formula; symmetry; method; remark; result
HfV2O; Cmmm; AM05; -; net moment 0.00 μB/atom
Sc2Se2Te; Immm; r2SCAN; -; "lattice constant a 3.978 Å; lattice constant b 5.370 Å; lattice constant c 12.66 Å; density 4.611 g/cm³; mean distance to the nearest neighbour 2.738 Å"
Mg₄S₃Se₃Zn₂; P3m1; MACE-MPA-0 (machine-learned potential); -; bulk modulus 53 GPa
AlAs₂Ga₅P₄; P3m1; MACE-MPA-0 (machine-learned potential); -; lowest optical phonon at the zone centre (negative if imaginary) 24.50 cm⁻¹
BaBiO₆SrTa; Cm; r²SCAN+D3(BJ); doubtful: it includes the strain energy of another functional's geometry; energy of formation -2.81 eV/atom
NbNiRuW; P1̄; PBEsol; -; highest zone-centre vibration of the computed cell 257.3 cm⁻¹
Ba2SrB2O6; C2/m; SevenNet-0 (machine-learned potential); -; bulk modulus 67 GPa
Ag₂PbS₂; P3̄m1; PBEsol; -; "density 7.591 g/cm³; mean distance to the nearest neighbour 2.673 Å; lattice constant a 4.203 Å; lattice constant c 6.963 Å; mean distance from the Pb site to its 6 nearest neighbours 2.957 Å"